{"formula": "ordered HgS₀.₄Te₀.₆", "sg": "I4̄m2, #119", "case": "under +1.12% shear between [001] and [110]", "xc": "r²SCAN", "strain energy per atom [meV atom⁻¹]": 0.145, "shear stress σs [GPa]": 0.127}
{"formula": "Cu₃AgGa₂Al₂Te₈", "sg": "C2, #5", "case": "(001) in-plane biaxial strain of -0.8%", "xc": "PBEsol", "strain energy per atom [meV atom⁻¹]": 1.113, "half-trace of the in-plane stress tensor (compression negative) [GPa]": -0.781}
{"formula": "BeCN₂", "sg": "I4̄2d, #122", "case": "(001) in-plane biaxial strain of -0.75%", "xc": "PET-MAD-S 1.6 (machine-learned potential)", "strain energy per atom [meV atom⁻¹]": 0.379, "half-trace of the in-plane stress tensor (compression negative) [GPa]": -0.878}
{"formula": "Ta₇Mo", "sg": "R3̄m, #166", "case": "+1.2% uniaxial deformation along [11̄00]", "xc": "EAM (force field)", "strain energy per atom [meV atom⁻¹]": 1.612, "uniaxial stress σ (positive in tension) [GPa]": 2.426}
{"formula": "Ag₃PS₄", "sg": "I4̄2m, #121", "case": "(001)-plane biaxial strain: -3%, cell clamped out of plane", "xc": "r²SCAN", "strain energy per atom [meV atom⁻¹]": 17.18, "half-trace of the in-plane stress tensor (compression negative) [GPa]": -4.474}
{"formula": "epsilon-TeI₄", "case": "(001)-plane biaxial strain: +2.4%, cell clamped out of plane", "xc": "HSE06+D3", "strain energy per atom [meV atom⁻¹]": 1.169, "half-trace of the in-plane stress tensor (compression negative) [GPa]": 0.233}
{"formula": "Ta₄Nb₇", "sg": "P1̄, #2", "case": "(001) in-plane biaxial strain of -1%", "xc": "PET-MAD-S 1.6 (machine-learned potential)", "strain energy per atom [meV atom⁻¹]": 1.154, "half-trace of the in-plane stress tensor (compression negative) [GPa]": -0.999}
{"formula": "B20 CoGe", "sg": "P2₁3, #198", "case": "(111)-plane biaxial strain: +1.5%, cell clamped out of plane", "xc": "PBEsol", "strain energy per atom [meV atom⁻¹]": 6.614, "half-trace of the in-plane stress tensor (compression negative) [GPa]": 5.953}
{"formula": "ScNbO₄", "sg": "Cmmm, #65", "case": "+0.8% uniaxial deformation along [100]", "xc": "SevenNet-l3i5 (machine-learned potential)", "strain energy per atom [meV atom⁻¹]": 1.022, "uniaxial stress σ (positive in tension) [GPa]": 3.240}
{"formula": "ordered Ba₀.₅Sr₀.₅O", "sg": "P6̄m2, #187", "case": "-2% uniaxial deformation along [112̄0]", "xc": "PET-MAD-S 1.6 (machine-learned potential)", "strain energy per atom [meV atom⁻¹]": 2.369, "uniaxial stress σ (positive in tension) [GPa]": -2.004}
{"formula": "cubic Cu₃N", "case": "under +1.8% shear between [001] and [110]", "xc": "PBEsol+U", "strain energy per atom [meV atom⁻¹]": 0.237, "shear stress σs [GPa]": 0.305}
{"formula": "Al₂SeSCl₂", "sg": "Pm, #6", "case": "[010] axis strained by +2.4%, remaining dimensions unchanged", "xc": "PET-OMAD-S+D3(BJ) (machine-learned potential)", "strain energy per atom [meV atom⁻¹]": 3.241, "uniaxial stress σ (positive in tension) [GPa]": 1.794}
{"formula": "Pb₄Sn₃S₆Se", "sg": "Cm, #8", "case": "+1% uniaxial deformation along [010]", "xc": "PBEsol", "strain energy per atom [meV atom⁻¹]": 0.427, "uniaxial stress σ (positive in tension) [GPa]": 0.615}
{"formula": "W₃Au", "sg": "Pm3̄n, #223", "case": "+1.6% uniaxial deformation along [111]", "xc": "r²SCAN+SOC", "strain energy per atom [meV atom⁻¹]": 1.233, "uniaxial stress σ (positive in tension) [GPa]": 1.673}
{"formula": "Cu₇Ag", "sg": "P6̄m2, #187", "case": "(101̄0) in-plane biaxial strain of -0.75%", "xc": "MACE-MPA-0 (machine-learned potential)", "strain energy per atom [meV atom⁻¹]": 0.826, "half-trace of the in-plane stress tensor (compression negative) [GPa]": -1.381}
{"formula": "In3GaAs4", "sg": "Amm2", "case": "+4.5% biaxial strain in the (001) plane, other dimensions held", "xc": "r²SCAN", "strain energy per atom [meV atom⁻¹]": 42.51, "half-trace of the in-plane stress tensor (compression negative) [GPa]": 4.823}
{"formula": "Ga2SeTe2", "sg": "Imm2", "case": "+1.5% uniaxial strain along [100]", "xc": "PBEsol", "strain energy per atom [meV atom⁻¹]": 1.165, "uniaxial stress σ (positive in tension) [GPa]": 0.920}
{"formula": "In₂O₃", "sg": "C2/m, #12", "case": "(001) in-plane biaxial strain of +1.5%", "xc": "MACE-MPA-0 (machine-learned potential)", "strain energy per atom [meV atom⁻¹]": 2.653, "half-trace of the in-plane stress tensor (compression negative) [GPa]": 1.080}
{"formula": "Pd₂CoSn₄", "sg": "C2/m, #12", "case": "(001) in-plane biaxial strain of +3%", "xc": "PET-MAD-S 1.6 (machine-learned potential)", "strain energy per atom [meV atom⁻¹]": 10.96, "half-trace of the in-plane stress tensor (compression negative) [GPa]": 2.954}
{"formula": "LuScMn4C4", "sg": "F222", "case": "+3.6% biaxial strain in the (001) plane, other dimensions held", "xc": "PET-MAD-S 1.6 (machine-learned potential)", "strain energy per atom [meV atom⁻¹]": 36.56, "half-trace of the in-plane stress tensor (compression negative) [GPa]": 14.15}
{"formula": "La₄Ag₂PbGa", "sg": "R3̄m, #166", "case": "[112̄0] axis strained by +3.6%, remaining dimensions unchanged", "xc": "MACE-MPA-0 (machine-learned potential)", "strain energy per atom [meV atom⁻¹]": 7.962, "uniaxial stress σ (positive in tension) [GPa]": 2.377}
{"formula": "BaAg₂SiO₃Se", "sg": "Cmm2, #35", "case": "(100)-plane biaxial strain: +2%, cell clamped out of plane", "xc": "r²SCAN", "strain energy per atom [meV atom⁻¹]": 5.354, "half-trace of the in-plane stress tensor (compression negative) [GPa]": 2.252}
{"formula": "Hf3ZrPd4Ge4", "sg": "Pm", "case": "+0.5% biaxial strain in the (001) plane", "xc": "PBEsol", "strain energy per atom [meV atom⁻¹]": 0.752, "half-trace of the in-plane stress tensor (compression negative) [GPa]": 1.447}
{"formula": "InBi", "sg": "P4/nmm, #129", "case": "+1% uniaxial deformation along [110]", "xc": "PBEsol", "strain energy per atom [meV atom⁻¹]": 0.473, "uniaxial stress σ (positive in tension) [GPa]": 0.512}